Computed values

## AlCrSbO6 (P4_2nm, No. 102)
r²SCAN+U results
splitting between the top valence band and the next same-spin band: 0.07 eV